Q: What does PET-OMat-S (machine-learned potential) give for Mn4Al3Si (space group P4/mmm)?
A: The lowest optical phonon at the zone centre (negative if imaginary) is 124.8 cm⁻¹.

Q: What does PBEsol give for Pd2 Tl3 (space group P-3m1)?
A: The lowest optical phonon at the zone centre (negative if imaginary) is 62.19 cm⁻¹.

Task: estimate the r²SCAN result for Ba1 Hg1 In1 Pd1 (space group R3m).
Answer: volume 29 Å³ per atom

Task: estimate the MACE-MPA-0 (machine-learned potential) result for alpha-GeTe (+1% axial strain in the [1-100] direction).
Answer: energy relative to the unstrained cell 0.389 meV/atom and uniaxial stress, positive in tension 0.431 GPa